Crystal	System	Theory	Remark	Isotropic ⁸⁹Y hyperfine coupling a [MHz]	Axial ⁸⁹Y hyperfine coupling b (A∥ = a + 2b) [MHz]
cubic Y2O3	complex of interstitial H and an O self-interstitial, charge 0, spin 1/2, about C1 symmetry, nucleus: Y with 7 O at 2.25 to 2.47 Å, 2.47 Å from the atom with the most spin	PBEsol on HSE06 geometries	this charge is never the stable one; the isotropic part lacks core polarization	0.61	-1.29